DFT results

formula & space group & case & method & remark & result \\
\hline
Hf2NbGe(1 1 0) slab & P4/mmm & 9.8 Å film & r²SCAN & - & specific surface energy 1.78 J m⁻² \\
Pd2Sn2Te5Se3 & P1 & - & DFT-LDA & - & density of electronic states g(E) within roughly 0.4 eV on either side of the Fermi level 0.513 states/eV per atom \\
MgMnAu2 & - & (110) surface slab, about 9 Å thick, with Zn for the outermost Mg & PBEsol+DMFT & - & maximum PM-phase persistent d-shell moment 3.877 Bohr magnetons; maximum instantaneous local moment of a d shell 3.938 Bohr magnetons \\
Au3GaSn(0 1 0) slab & P2_1/m & 4.2 Å film & HSE12s+SOC & - & calculated band gap 0.00 eV \\
Cd4HgSeTe4(0 1 0) slab & Imm2 & 11.4 Å film & r²SCAN & - & E_vac − E_CBM 4.34 eV \\
chalcopyrite zinc tin antimonide & - & point defect Na(Zn), 1 in 8 & r2SCAN+SOC & doubtful: it includes the strain energy of another functional's geometry & substitutional energy 0.68 eV \\
Mn2Pd4InSn & R-3m & neutral In vacancy, 32-atom cell, from the pure elements & r²SCAN & doubtful: it includes the strain energy of another functional's geometry & E_f 2.10 eV \\
tetragonal YC2 & I4/mmm & Ge substituting for C, 1 in 16 & optB88-vdW & - & density of electronic states g(E) within roughly 0.4 eV on either side of the Fermi level 0.274 states/eV per atom \\